compound  space group  theory  result
trigonal MgCdZn2S4  P3m1, #156  GLLB-SC  mh* (harmonic average over directions) 0.625 m_e
tetragonal Mg3S2Se  I-4m2, #119  PET-OMat-S (machine-learned potential)  compression modulus 50 GPa